First-principles data

Formula	Symmetry	Case	Theory	E_form [eV per atom]
CuGaSTe	Pm	atomically thin sheet, 1-layer	PBE+D3(BJ)	-0.06
K₂Se₃	Cmc2₁	-	SevenNet-0 (machine-learned potential)	-0.82